{"formula": "MgGe(BO3)2", "sg": "R-3, rhombohedral", "xc": "HSE06", "calculated lowest direct bandgap [eV]": 6.81, "calculated band-gap energy (incl. SOC) [eV]": 6.65, "density ρ [g cm⁻³]": 4.10, "ΔE vs. competing phases [meV/atom]": 19}
{"formula": "Ba2RhCu", "sg": "P6_3/mmc, hexagonal", "xc": "anisotropic Eliashberg theory in r2SCAN", "superconducting transition temperature from anisotropic Eliashberg theory in r2SCAN, including any correction for spin-orbit coupling [K]": 0.0}
{"formula": "Cu2TeSe3", "sg": "Cc, monoclinic", "xc": "HSE06", "calculated lowest direct bandgap [eV]": 1.49, "calculated band-gap energy (incl. SOC) [eV]": 0.97}
{"formula": "Co2Ge", "sg": "Pnma", "xc": "r2SCAN", "energy width of the hyperbolic regime [eV]": 0.00, "C*": 5, "CIE 1976 lightness (L*)": 79, "a* (redness/greenness)": 1, "b* (yellowness/blueness)": 5, "plasma energy (minimum over polarisation directions) [eV]": 2.93}
{"formula": "Bi3Te2S2", "sg": "C2/m, monoclinic", "xc": "r2SCAN", "root-mean-square Fermi speed ⟨v_F²⟩^(1/2) [10⁵ m/s]": 5.33, "ħω_p,a [eV]": 2.55, "ω_p,b [eV]": 4.00, "ω_p (E ∥ c) [eV]": 1.52}
{"formula": "IrSbTe(110) slab", "sg": "P2_13, cubic", "xc": "r2SCAN", "γ_surf [J/m^2]": 1.36}
{"formula": "BaCu2O2", "sg": "I4_1/amd, tetragonal", "case": "permittivity: HSE06", "xc": "an optimally tuned hybrid (PBE-based, from HSE06's permittivity)", "tuned short-range Fock exchange fraction α [%]": 27.6, "spatial spread of the Wannier orbital on which the hybrid functional is tuned [Å²]": 1.08}
{"formula": "Tb7MnI12", "sg": "R-3, rhombohedral", "xc": "r2SCAN", "average volume per atom [A^3/atom]": 38.2}
{"formula": "LaGaTe2", "sg": "P2_1/m, monoclinic", "xc": "Boltzmann equation in the hybrid HSE06", "relative weight of the Wigner coherence term in κ_lat at 300 K (BTE with the HSE06 hybrid functional) [%]": 13.00, "max/min LTC anisotropy at 300 K (DFT-HSE06 + BTE)": 1.12, "smallest eigenvalue of κ_lat (HSE06, phonon BTE, T = 300 K) [W m-1 K-1]": 1.13, "average phonon linewidth as a percentage of frequency at 300 K from a BTE calculation at the HSE06 level [%]": 5.40, "direction-averaged lattice thermal conductivity κ_lat at 300 K from the HSE06 phonon BTE [W m-1 K-1]": 1.20, "HSE06 mean lattice thermal conductivity κ_lat at 300 K including boundary scattering in 20 nm grains [W m-1 K-1]": 0.630}
{"formula": "K3Ta3O6(BO3)2", "sg": "P-62m, hexagonal", "xc": "r2SCAN", "formation enthalpy [eV per atom]": -2.87}
{"formula": "Sr4V4O11", "sg": "Pm, monoclinic", "xc": "r2SCAN+U, with HSE06's ε∞", "highest zone-centre vibrational frequency including the LO shift [cm^-1]": 790, "static birefringence Δn(0)": 2.001}
{"formula": "TiGeTe6(20-1) slab", "sg": "C2/m, monoclinic", "xc": "r2SCAN+rVV10", "γ_surf [J/m^2]": 0.19}
{"formula": "chalcopyrite silver indium selenide", "xc": "r2SCAN", "incompressibility [GPa]": 51, "experiment": "bulk modulus = 42 GPa (chalcopyrite)"}
{"formula": "NiNbO3", "sg": "P-1, triclinic", "case": "temperature: 300, mass of: Nb, mass: 180.9", "xc": "Boltzmann equation in r2SCAN+U, with Nb's mass set to 180.9", "r2SCAN+U BTE mode-averaged phonon linewidth normalized by frequency at 300 K with mass substitution on one element [%]": 2.01, "off-diagonal fraction of the phonon thermal conductivity at 300 K in an r2SCAN+U BTE calculation with the mass of one atomic species changed [%]": 2.95, "four-phonon scattering fraction for heat-carrying phonons at 300 K (BTE, r2SCAN+U, one element's mass changed) [%]": 3.7, "phonon mean free path at 50% cumulative lattice thermal conductivity at 300 K (BTE, r2SCAN+U, one element's mass changed) [nm]": 64.7}
{"formula": "BaSm2O4", "sg": "Pnma, orthorhombic", "xc": "DD-r2SCANH", "remark": "4f levels left out", "difference between the lowest direct and fundamental band gaps (E_dir − E_g) in DD-r2SCANH [eV]": 0.00}
{"formula": "Na2ZnO2", "sg": "P2_1/c, monoclinic", "xc": "HSE06", "calculated lowest direct bandgap [eV]": 3.14}
{"formula": "Cd2ZnSe2S", "sg": "Cm, monoclinic", "xc": "r2SCAN", "average volume per atom [A^3/atom]": 25.4}
{"formula": "Li2Pt3Ge", "sg": "P4_332, cubic", "xc": "r2SCAN", "average volume per atom [A^3/atom]": 16.2}
{"formula": "CsAsTeO6", "sg": "P312, trigonal", "xc": "DD-RSH-CAM with spin-orbit coupling", "offset of the lowest direct gap above the band gap calculated with DD-RSH-CAM [eV]": 0.30}
{"formula": "Ge2SeS", "sg": "P2_1/m, monoclinic", "xc": "r2SCAN", "density ρ [g cm⁻³]": 4.59, "ΔE vs. competing phases [meV/atom]": 84, "cohesive energy [eV per atom]": 3.50}
{"formula": "ScSeBr", "sg": "Pmmn", "xc": "HSE06", "calculated lowest direct bandgap [eV]": 2.41}
{"formula": "Tl2SeS", "sg": "Fmmm, orthorhombic", "xc": "r2SCAN", "average volume per atom [A^3/atom]": 28.1}
{"formula": "Na3BaGe3", "sg": "C2/m, monoclinic", "xc": "r2SCAN", "total magnetic moment per atom [μB per atom]": 0.00}
{"formula": "HgInPSe", "sg": "R3m", "xc": "Boltzmann equation in r2SCAN", "ratio of coherence conductivity κ_c to total lattice thermal conductivity κ_L at 300 K (BTE with the r2SCAN functional) [%]": 3.00, "κ_L anisotropy (max/min) at 300 K from the r²SCAN phonon BTE": 1.90, "300 K lattice thermal conductivity (LTC) in the lowest-κ direction from r2SCAN Boltzmann transport calculations [W m-1 K-1]": 1.31, "r2SCAN BTE mode-averaged phonon linewidth normalized by frequency at 300 K [%]": 4.30, "mean phonon thermal conductivity at 300 K calculated with the r2SCAN functional [W m-1 K-1]": 2.1}
{"formula": "digallium pentatelluride", "sg": "C2/m, monoclinic", "xc": "a calculation of effective masses (r2SCAN on HSE06+D3's structure, without spin-orbit coupling)", "energy separation between the CBM and the opposite-spin conduction band edge [eV]": 0.00, "energy of the next band above the CBM at the same k-point, relative to the CBM [eV]": 0.33, "minimum energy spacing between the highest and second-highest valence bands near the band edge [eV]": 0.24, "hole effective mass in the lightest direction [m0]": 0.17, "m_h* along the heaviest direction [m0]": 2.10, "magnitude of the exchange splitting of the valence band edge [eV]": 0.00}
{"formula": "Sr2SnBi2", "sg": "P4/mbm, tetragonal", "xc": "r2SCAN+rVV10", "middle principal plasma frequency normalised by the highest": 1, "integrated solar absorptance A_sol of an optically flat surface [%]": 48, "visible light transmittance of a film 10 nm thick [%]": 35, "plasmonic quality factor −ε_1/ε_2 at 1550 nm": 0.40, "reflectance R at λ = 1550 nm [%]": 69, "reflectance contrast between polarisations at 1550 nm [points]": 31}
{"formula": "Nb4GaC2(130) slab", "sg": "Cmcm, orthorhombic", "xc": "r2SCAN", "γ_surf [J/m^2]": 2.08}
{"formula": "Mn2InCr3Se8", "sg": "R-3m, rhombohedral", "xc": "HSE06", "calculated lowest direct bandgap [eV]": 1.51, "density ρ [g cm⁻³]": 5.28, "ΔE vs. competing phases [meV/atom]": 25}
{"formula": "Ra3MoO6", "sg": "Fm-3m, cubic", "xc": "r2SCAN with the gap of HSE06, with independent particles", "maximum principal index of refraction at λ = 450 nm": 2.26}
{"formula": "LaIr2B2", "sg": "Fddd, orthorhombic", "case": "spin-orbit: if heavy", "xc": "the bands' velocities (r2SCAN, with PBEsol's spin-orbit correction)", "r²SCAN intraband plasma frequency with spin-orbit coupling correction, if any [eV]": 3.34}
{"formula": "Ni3(PO4)(P2O7)", "sg": "P2_1/c, monoclinic", "xc": "HSE06", "calculated band gap [eV]": 1.76}
{"formula": "ErZn2", "sg": "Imma, orthorhombic", "xc": "r2SCAN, for the best-conducting or the mean polarisation", "remark": "above a zero of ε1 at 2.48 eV that is too damped to count", "energy ħω_pl of the lowest plasma resonance (highest-conductivity or mean polarisation) [eV]": 13.53}